First-principles data

LiGeBiSe3 (P3m1), P3m1 ordering, 50% unlike pairs by MS1 (remark: doubtful: it includes the strain energy of another functional's geometry) -> ΔEf -0.50 eV per atom
NbVAu8Ag2 (P4/mmm) by LDA (remark: doubtful: it includes the strain energy of another functional's geometry) -> ΔEf -0.06 eV per atom